First-principles data

- orthorhombic CuHfTiS4 (space group Imma): r2SCAN meta-GGA magnetisation μ0M 0.006 T, spin polarization P at the Fermi energy -2 %
- tetragonal La4Ag (space group I4/mmm): r2SCAN meta-GGA magnetisation μ0M 0.074 T, spin polarization P at the Fermi energy 5 %
- Ca2SnVO6 (space group P21/c): r2SCAN+U magnetisation μ0M 0.10 T
- Fe4Pd4Pt (space group I4/mmm): r2SCAN meta-GGA magnetisation μ0M 1.35 T, spin polarization P at the Fermi energy -63 %
- tetragonal V4CrCo (space group P4/mmm): r2SCAN meta-GGA magnetisation μ0M 0.11 T, spin polarization P at the Fermi energy 17 %
- PbCrPuO6 (space group P-31c): r2SCAN meta-GGA magnetisation μ0M 0.36 T
- VFeNiRh (space group Pmmm): r2SCAN meta-GGA magnetisation μ0M 0.42 T, spin polarization P at the Fermi energy -81 %
- Hf3TaV8 (space group P3m1): r2SCAN meta-GGA magnetisation μ0M 0.21 T, spin polarization P at the Fermi energy -21 %